| Formula | Case | Theory | Result |
|---|---|---|---|
| the gas-phase protolysis Rh(CH2CHCH2)(CO)2 + CH3CH2OH → Rh(CH3CH2O)(CO)2 + CH3CHCH2 | - | ωB97X-D3(BJ) | H-C bond length in the second product (bond formed by the reaction) 1.10 Å; MBO(H–C) for the new bond in the second product 0.96 |
| product complex of the gas-phase protolysis Ni(CH2CHCH2)Cp + CH3C(O)OH → Ni(CH3C(O)O)Cp + CH3CHCH2 | multiplicity = 1 | ωB97X-D3(BJ) | H–C distance (bond formed in the reaction) 1.10 Å; Mayer bond order (MBO) of the H–C bond created during the reaction 0.95 |
| transition state of the gas-phase protolysis ScCp3 + N2H4 → Sc(NH2NH)Cp2 + CpH | singlet pathway, elementary step 2 of 2 | ωB97X-D3(BJ) | H–C distance (bond formed in the reaction) 1.39 Å; Mayer bond order (MBO) of the H–C bond created during the reaction 0.58 |
| the transition state of the gas-phase protolysis Ru(C2H5)Cp(CO)2 + CH3OH → Ru(CH3O)Cp(CO)2 + C2H6 | singlet path, step 2 of 2 | ωB97X-D3(BJ) | H–C distance (bond formed in the reaction) 1.10 Å; Mayer bond order (MBO) of the H–C bond created during the reaction 0.97 |
| transition state of the gas-phase protolysis Pt(CH3)3Cp + HBr → Pt(CH3)2CpBr + CH4 | singlet pathway, elementary step 1 of 2 | ωB97X-D3(BJ) | H–C distance (bond formed in the reaction) 1.32 Å; Mayer bond order (MBO) of the H–C bond created during the reaction 0.46 |
| reactant complex of the gas-phase protolysis Ir(CH2CHCHCH2)Cp + HCOOH → Ir(CH2CHCHCH2)(HCOO) + CpH | multiplicity = 1 | ωB97X-D3(BJ) | H–C distance (bond formed in the reaction) 2.66 Å; Mayer bond order (MBO) of the H–C bond created during the reaction 0.03 |
| the transition state of the gas-phase protolysis MoCp2Cl2 + HI → MoCpCl2I + CpH | singlet path, step 1 of 2 | ωB97X-D3(BJ) | H–C distance (bond formed in the reaction) 1.36 Å; Mayer bond order (MBO) of the H–C bond created during the reaction 0.43 |
| the reactant complex of the gas-phase protolysis Al(C2H5)2Cl + HCl → Al(C2H5)Cl2 + C2H6 | singlet | ωB97X-D3(BJ) | H–C distance (bond formed in the reaction) 3.90 Å; Mayer bond order (MBO) of the H–C bond created during the reaction 0.00 |
| intermediate of the gas-phase silylation Ir(EtCp)(CO)2 + SiH4 → Ir(SiH3)(CO)2 + EtCpH | singlet, whose only reacting bonds are the old Ir-C and the new Ir-Si; EtCpH: 1-ethylcyclopentadiene | ωB97X-D3(BJ) | H–C distance (bond formed in the reaction) 2.60 Å; Mayer bond order (MBO) of the H–C bond created during the reaction 0.00 |
| the reactant complex of the gas-phase protolysis Nb(CH3)3Cl2 + HCOOH → Nb(HCOO)(CH3)2Cl2 + CH4 | singlet | ωB97X-D3(BJ) | H–C distance (bond formed in the reaction) 3.51 Å; Mayer bond order (MBO) of the H–C bond created during the reaction 0.00 |
| transition state of the gas-phase protolysis Pt(CH3)CpI2 + HI → PtCpI3 + CH4 | reaction path with spin multiplicity 1 | ωB97X-D3(BJ) | d(H–C) of the forming bond 1.31 Å; BO_Mayer(H–C) of the forming bond 0.45 |
| TaH(CH3)2Cl2 + H2 → TaH2(CH3)Cl2 + CH4 protolysis transition state in the gas phase | reaction path with spin multiplicity 1 | ωB97X-D3(BJ) | d(H–C) of the forming bond 1.49 Å; BO_Mayer(H–C) of the forming bond 0.28 |